First-principles data

Crystal, Space group, Theory, Strain at the best match to GaN(0001) that keeps its symmetry [%], Smallest cell that fits GaN(0001) within 2% [Å²], Strain at the best simple match to GaN(0001) that keeps its symmetry [%], Strain at the best simple match to GaN(0001) [%]
magnetoplumbite-type SrGa6Al6O19, -, r²SCAN, 2.9, 114, 2.9, 2.9
intermetallic ThTa3Ni2, "P6/mmm, hexagonal", r²SCAN, 5.6, 132, 5.6, 5.6
tantalum nickel boride Ta8Ni7B6, "P-6, hexagonal", r²SCAN, 1.3, 35, 1.3, 1.3
tantalum nickel boride TaNiB, "P-3m1, trigonal", r²SCAN, 5.5, 105, 5.5, 5.5
Si2H2Se3, P61, r²SCAN, 1.6, 35, 1.6, 1.6
SrLa5Ga5SiO18, "P3, trigonal", r²SCAN, 0.8, 26, 0.8, 0.8
Ta4Ni3B2, P-62m, r²SCAN, 6.3, 132, 6.3, 6.3